KBa2Nb3O9 (P-3m1) (wavelength: 1000, thickness: 10) was studied in r²SCAN, from the optical spectrum, where its ħω_p (Drude) equals 3.81 eV.

Within DFT-r2SCAN, zircon thorium germanate is found to have a calculated direct gap Eg^dir of 4.80 eV.

Within r²SCAN+rVV10, Rb2Zn5As4 (Cmcm) is found to have a bulk modulus B0 of 54 GPa.

FeAlSi (I4mm) was studied in r²SCAN+DMFT at 600 K with a fixed double counting, where its DMFT power factor in the paramagnetic state at 600 K equals 23.0 μW/(cm K²).

The (100) surface of TaMo2B2 (P4/mbm) was studied in DFT-r2SCAN, where its work function equals 4.43 eV.

Mg2TeO5 (Cmcm) was studied in DFT-HSE06, where its ΔHf equals -1.94 eV atom⁻¹.

Within Boltzmann equation in the hybrid HSE06, Sc3AlO6 (R-3) (temperature: 300) is found to have a mean phonon thermal conductivity at room temperature from Boltzmann transport with the HSE06 hybrid functional of 17.19 W/mK, a lowest principal lattice thermal conductivity (LTC) at room temperature from an HSE06 phonon BTE calculation of 15.87 W/mK, a ratio of κL along the most conductive direction to that along the least conductive at room temperature (Boltzmann transport, HSE06) of 1.12, an average phonon broadening relative to mode frequency at room temperature from the BTE with the HSE06 hybrid functional of 1.16 % and an off-diagonal fraction κOD/κL at room temperature from phonon Boltzmann transport at the HSE06 level of 4.60 %.

Within r²SCANh, Ba3SeO6 (R-3) is found to have a calculated VBM–CBM gap of 4.56 eV.